DFT results

## monoclinic ZnSCl2 [No. 5], gap: HSE06, wavelength: 589, thickness: 500
an independent-particle absorption spectrum (r2SCAN, shifted to HSE06's gap) results
theoretical height of the onset of absorption above the band gap: 0.29 eV
refractive index at 589 nm: 1.77
birefringence at 589 nm: 0.139

## hexagonal Cd(OH)Cl (cadmium hydroxychloride) [No. 186], gap: G0W0, wavelength: 589, thickness: 500
an independent-particle absorption spectrum (r2SCAN+rVV10, shifted to G0W0's gap) results
theoretical height of the onset of absorption above the band gap: 0.46 eV
refractive index at 589 nm: 1.80
birefringence at 589 nm: 0.014

## hexagonal KNbO2 [No. 194], gap: HSE06, wavelength: 589, thickness: 500
an independent-particle absorption spectrum (r2SCAN, shifted to HSE06's gap) results
theoretical height of the onset of absorption above the band gap: 0.43 eV
refractive index at 589 nm: 3.17
birefringence at 589 nm: 1.380

## alpha-lithium oxide, gap: HSE06, wavelength: 355, thickness: 500
an independent-particle absorption spectrum (r2SCAN, shifted to HSE06's gap) results
theoretical height of the onset of absorption above the band gap: 0.51 eV
refractive index at 355 nm: 1.66
birefringence at 355 nm: 0.000
experiment: refractive index 1.644 (cubic, at 589 nm, 298 K)

## tetragonal Cs8Mg32Sb3As21 [No. 123], gap: HSE06, wavelength: 589, thickness: 500
an independent-particle absorption spectrum (r2SCAN, shifted to HSE06's gap) results
theoretical height of the onset of absorption above the band gap: 0.44 eV
refractive index at 589 nm: 2.97
birefringence at 589 nm: 0.053